According to r²SCAN, Ba2AgGa4Al3 [#115] has a mean Bader charge (Ba) of 1.19 e, a mean Bader charge (Ag) of -0.51 e, a mean Bader charge (Ga) of -0.99 e and a mean Bader charge (Al) of 0.70 e. At the r²SCAN level, BaPtO3 [#12] shows a field gradient Vzz (Ba) of 9.24 ×10²¹ V/m², a field gradient's asymmetry (Ba) of 0.09, a quadrupole coupling size (Ba) of 52.7 MHz and a highest NQR line (Ba) of 26.4 MHz. According to r²SCAN, Pt2InGe2 [#12] has a formation energy of -0.37 eV per atom. At the r²SCAN level, La2MgRh3Sn4 [#115] shows a field gradient Vzz (La) of 6.78 ×10²¹ V/m², a field gradient's asymmetry (La) of 0.20, a quadrupole coupling size (La) of 33.8 MHz, a highest NQR line (La) of 7.20 MHz and a field gradient Vzz (Mg) of -0.02 ×10²¹ V/m².